Simulation summary

Formula & Space group & Theory & Result & experiment \\
\hline
tricalcium diantimonide & #62 & r2SCAN+rVV10 shifted to the HSE06 gap & refractive index at long wavelengths 3.01; electronic permittivity 9.08; refractive index at 589 nm 3.94; birefringence at long wavelengths 0.054; birefringence at 589 nm 0.510; onset of direct absorption at 1 per μm 1.72 eV & - \\
Rb$_2$NaBAs$_2$ & #12 & r2SCAN+rVV10 shifted to the HSE06 gap & refractive index at long wavelengths 2.25; electronic permittivity 5.08; refractive index at 589 nm 2.59; birefringence at long wavelengths 0.430; birefringence at 589 nm 0.739; onset of direct absorption at 1 per μm 2.57 eV & - \\
Cs$_3$KMn$_2$Br$_8$ & #164 & r2SCAN+U+rVV10 shifted to the HSE06 gap & refractive index at long wavelengths 1.68; electronic permittivity 2.83; refractive index at 589 nm 1.71; birefringence at long wavelengths 0.041; birefringence at 589 nm 0.044; Abbe number 34 & - \\
Ni$_4$O(PO$_4$)$_2$ & #14 & r2SCAN+U shifted to the HSE06 gap & refractive index at long wavelengths 1.81; electronic permittivity 3.29; refractive index at 589 nm 1.84; birefringence at long wavelengths 0.016; birefringence at 589 nm 0.018; Abbe number 43 & - \\
K$_3$AmF$_8$ & #139 & r2SCAN shifted to the HSE06 gap & refractive index at long wavelengths 1.58; electronic permittivity 2.51; refractive index at 589 nm 1.63; birefringence at long wavelengths 0.016; birefringence at 589 nm 0.029; onset of direct absorption at 1 per μm 3.17 eV & - \\
Tl$_2$CuRhBr$_6$ & #225 & r2SCAN+rVV10 shifted to the HSE06 gap & refractive index at long wavelengths 2.85; electronic permittivity 8.11; refractive index at 589 nm 4.40; onset of direct absorption at 1 per μm 1.90 eV; theoretical onset above band gap 0.87 eV; onset of direct absorption at 10 per μm 2.11 eV & - \\
C$_3$H$_5$N$_3$O$_4$S & #2 & r2SCAN+rVV10 shifted to the HSE06 gap & refractive index at long wavelengths 1.67; electronic permittivity 2.80; refractive index at 589 nm 1.70; birefringence at long wavelengths 0.319; birefringence at 589 nm 0.341; Abbe number 45 & - \\
RbCuThS3 & Cmcm & r2SCAN+rVV10 shifted to the HSE06 gap & refractive index at long wavelengths 2.29; electronic permittivity 5.25; refractive index at 589 nm 2.41; birefringence at long wavelengths 0.215; birefringence at 589 nm 0.270; Abbe number 14 & - \\
caesium triborate & #19 & r2SCAN shifted to the HSE06 gap & refractive index at long wavelengths 1.57; electronic permittivity 2.45; refractive index at 589 nm 1.58; birefringence at long wavelengths 0.038; birefringence at 589 nm 0.039; Abbe number 79 & size of the birefringence = 0.059 (single crystal, approximate) \\
KLiPuBr$_6$ & #163 & r2SCAN+rVV10 shifted to the HSE06 gap & refractive index at long wavelengths 1.84; electronic permittivity 3.40; refractive index at 589 nm 1.95; birefringence at long wavelengths 0.066; birefringence at 589 nm 0.132; onset of direct absorption at 1 per μm 2.32 eV & - \\
La2HfVN5 & Cmc21 & r2SCAN shifted to the HSE06 gap & refractive index at long wavelengths 2.82; electronic permittivity 7.98; refractive index at 589 nm 3.12; birefringence at long wavelengths 0.171; birefringence at 589 nm 0.276; onset of direct absorption at 1 per μm 2.23 eV & - \\
Ba$_8$Bi$_4$Zr$_3$O$_{24}$ & #139 & r2SCAN shifted to the HSE06 gap & refractive index at long wavelengths 2.06; electronic permittivity 4.22; refractive index at 589 nm 2.11; birefringence at long wavelengths 0.005; birefringence at 589 nm 0.006; Abbe number 26 & - \\
Ba4Mn3PuO12 & C2/m & r2SCAN+U shifted to the HSE06 gap & refractive index at long wavelengths 2.26; electronic permittivity 5.13; refractive index at 589 nm 2.41; birefringence at long wavelengths 0.173; birefringence at 589 nm 0.270; Abbe number 8.2 & - \\
Li$_{14}$Mn$_2$S$_9$ & #147 & r2SCAN shifted to the HSE06 gap & refractive index at long wavelengths 1.95; electronic permittivity 3.81; refractive index at 589 nm 2.01; birefringence at long wavelengths 0.006; birefringence at 589 nm 0.007; Abbe number 25 & - \\
KHgInCl$_6$ & #163 & r2SCAN+rVV10 shifted to the HSE06 gap & refractive index at long wavelengths 1.77; electronic permittivity 3.13; refractive index at 589 nm 1.81; birefringence at long wavelengths 0.024; birefringence at 589 nm 0.027; Abbe number 30 & - \\
K$_2$Pd$_3$Te$_4$ & #69 & r2SCAN+rVV10 shifted to the HSE06 gap & refractive index at long wavelengths 3.34; electronic permittivity 11.2; refractive index at 589 nm 4.03; birefringence at long wavelengths 0.601; birefringence at 589 nm 0.901; onset of direct absorption at 1 per μm 0.97 eV & - \\
C$_4$H$_8$Cl$_2$O & #15 & r2SCAN+rVV10 shifted to the HSE06 gap & refractive index at long wavelengths 1.57; electronic permittivity 2.45; refractive index at 589 nm 1.58; birefringence at long wavelengths 0.057; birefringence at 589 nm 0.060; Abbe number 59 & - \\
C$_8$H$_9$F$_2$N$_3$O$_4$ & #4 & r2SCAN+rVV10 shifted to the HSE06 gap & refractive index at long wavelengths 1.67; electronic permittivity 2.77; refractive index at 589 nm 1.69; birefringence at long wavelengths 0.153; birefringence at 589 nm 0.172; Abbe number 32 & - \\
KTlPu$_2$Cl$_8$ & #10 & r2SCAN+rVV10 shifted to the HSE06 gap & refractive index at long wavelengths 1.81; electronic permittivity 3.29; refractive index at 589 nm 1.85; birefringence at long wavelengths 0.015; birefringence at 589 nm 0.018; Abbe number 35 & - \\
CaMg$_2$RuH$_8$ & #164 & r2SCAN shifted to the HSE06 gap & refractive index at long wavelengths 2.07; electronic permittivity 4.27; refractive index at 589 nm 2.12; birefringence at long wavelengths 0.025; birefringence at 589 nm 0.027; Abbe number 26 & - \\
Cu$_2$CoCl$_4$ & #121 & r2SCAN+U shifted to the HSE06 gap & refractive index at long wavelengths 1.93; electronic permittivity 3.72; refractive index at 589 nm 2.02; birefringence at long wavelengths 0.046; birefringence at 589 nm 0.079; Abbe number 10 & - \\
CsBiMgTe$_3$ & #11 & r2SCAN shifted to the HSE06 gap+SOC & refractive index at long wavelengths 2.99; electronic permittivity 8.95; refractive index at 589 nm 3.09; birefringence at long wavelengths 0.506; birefringence at 589 nm 0.782; onset of direct absorption at 1 per μm 1.43 eV & - \\
Na3Y3IrO8 & R-3m & r2SCAN shifted to the HSE06 gap & refractive index at long wavelengths 1.92; electronic permittivity 3.67; refractive index at 589 nm 1.97; birefringence at long wavelengths 0.207; birefringence at 589 nm 0.295; onset of direct absorption at 1 per μm 1.83 eV & - \\
KAgTeBr6 & P312 & r2SCAN+rVV10 shifted to the HSE06 gap & refractive index at long wavelengths 2.14; electronic permittivity 4.60; refractive index at 589 nm 2.31; birefringence at long wavelengths 0.061; birefringence at 589 nm 0.103; Abbe number 8.0 & - \\